amorphous indium gallium zinc oxide with an atomic ratio of In:Ga:Zn = 1:2:1 (defectless) was studied in r²SCAN (remark: such values missed their lab check; a learned potential made the glass), where its ¹⁷O NMR quadrupolar coupling C_Q (mean absolute value, averaged over 8 melt-quench models) equals 4.13 MHz, its lowest per-sample mean magnitude of the ¹⁷O nuclear quadrupole coupling constant C_Q across 8 quenched samples equals 3.94 MHz, its ¹⁷O ⟨abs(C_Q)⟩ (max over 8 quenched cells) equals 4.35 MHz, its 1σ spread of the average magnitude of the ¹⁷O nuclear quadrupole coupling constant (C_Q) over 8 quenched structures equals 0.16 MHz, its average absolute ⁶⁷Zn quadrupole coupling constant C_Q over 8 quenched models equals 22.7 MHz and its mean size of the quadrupole coupling C_Q of ⁶⁷Zn, lowest of 8 quenched samples equals 17.9 MHz.
Within r²SCAN with semicore states, the 90 O atoms in amorphous In-Ga-Zn oxide (In:Ga:Zn = 2:1:3) (defect-free, quenched sample 5) (remark: such values missed their lab check; a learned potential made the glass) is found to have a ¹⁷O C_Q magnitude averaged over all sites of 3.18 MHz, a mean absolute ¹⁷O quadrupolar coupling constant C_Q over the 31 sites coordinated by 3 metal atoms of 4.57 MHz and a mean absolute ¹⁷O quadrupolar coupling constant C_Q over the 58 sites coordinated by 4 metal atoms of 2.47 MHz.